[r²SCAN, intrinsic part, bands filled at 300 K] Ga₃Au₂Pd (Pmc2₁, #26): spin Hall conductivity in r2SCAN with the spin along its own flow = 95 ħ/e S/cm, spin Hall conductivity in r2SCAN = 38 ħ/e S/cm
[rev-vdW-DF2] hafnium diarsenide (HfAs₂) (Pnma, #62): density = 9.69 g/cm³, energy above competing phases = -32 meV/atom, states at Fermi level = 0.10 per eV per atom
[hybrid DFT (HSE06)] NbAlBa₄O₈ (Cmmm, #65) (remark: with a line 91% as strong at 228 cm⁻¹): frequency of the strongest infrared line in HSE06 = 426 cm⁻¹
[DFT (r2SCAN)] Nb₂B (I4/mcm, #140): formation energy = -0.51 eV/atom
[r²SCAN's bands fitted to HSE06's (with spin-orbit coupling)] ScY₂N₃ (P-3m1, #164): band gap of the bands used, in HSE06 with spin-orbit coupling = 0.97 eV
[DFT (r2SCAN)] Gd3GaS6 (Cmc21) (remark: without LO-TO splitting): highest zone-center phonon frequency = 368 cm-1
[r²SCAN+rVV10] MoHfSi(1 0 2) slab (Pnma, #62): surface energy = 2.99 J/m2
[DFT (r2SCAN)] Sc₄SiTe₃ (R-3m, #166): phonon-limited resistivity at 300 K = 52.0 μΩ cm